Computed values

compound  case  functional  remark  result
clean TiN(100) slab  Si atom (bonded to C and 3 Cl, and to N of the surface) of intact adsorbed SiMeCl3, θ = 0.86 nm⁻²  r²SCAN+rVV10  at best metastable, as a reacted form is lower  bond length Si-C 1.88 Å; shortest bond length Si-Cl 2.17 Å; longest bond length Si-Cl 2.35 Å; bond length Si-N (to the surface) 1.72 Å; height above the adsorbate-free surface's top heavy atom 2.0 Å
O-covered Ir(111) (0.25 ML, fcc sites, 2×2)  Si atom (bonded to C and 3 Cl) of intact adsorbed SiMeCl3, θ = 0.98 nm⁻²  r²SCAN+rVV10  at best metastable, as a reacted form is lower  bond length Si-C 1.83 Å; shortest bond length Si-Cl 2.03 Å; longest bond length Si-Cl 2.10 Å; height above the adsorbate-free surface's top heavy atom 2.8 Å
fluorinated ZnO(10-10) (wurtzite) with F at 11.9 per nm²  Si atom (in C3H9Si; bonded to 3 C, and to F of the surface) of reacted SiMe3Cl (split into C3H9Si (on F) and Cl (on Zn)), θ = 0.75 nm⁻²  r²SCAN+rVV10  the surface is metastable, as it has a lower form; other products may be lower  bond length Si-C 1.85 Å; bond length Si-F (to the surface) 1.67 Å; height above the adsorbate-free surface's top heavy atom 1.7 Å